{"formula": "thortveitite-type Mn2P2O7", "sg": "#12", "xc": "r2SCAN+U", "shear modulus [GPa]": 53, "Young's modulus (Y) [GPa]": 139}
{"formula": "Zr2Br3Cl", "sg": "#6", "xc": "r2SCAN+rVV10", "mass per unit volume [g/cm3]": 5.15, "cohesive energy (E_coh) [eV per atom]": 4.58}